| Formula | System | Theory | Remark | Result |
|---|---|---|---|---|
| Co(Me-amd)2 adsorbed on Si-terminated CoSi2(111) precovered with 8.1 Cl per nm² | 1.49 nm² cell, Me-amd: N,N'-dimethylacetamidinate | r2SCAN+rVV10//rev-vdW-DF2 | the same calculation in rev-vdW-DF2 missed its lab check on clean surfaces; the surface itself rearranges; includes a transfer of charge that depends on the cell, and is probably overstated; may be bound too weakly, as this method favours another spin | surface binding energy of the adsorbate, Eb (negative if bound) -2.07 eV |
| CH2NH* on Al/Ru-terminated RuAl(110) | - | r2SCAN+rVV10//rev-vdW-DF2 | the same calculation in rev-vdW-DF2 missed its lab check; the slab's lower magnetic state isn't used | surface binding energy of the adsorbate, Eb (negative if bound) -2.19 eV; formation energy w.r.t. CH4(g) + NH3(g) + H2(g) 0.50 eV |